DFT results

## amorphous Al₃₅C₂₅Ti₄₀ alloy
r²SCAN results
remark: a learned potential made the glass
ρ (Kubo-Greenwood, 300 K): 221 μΩ·cm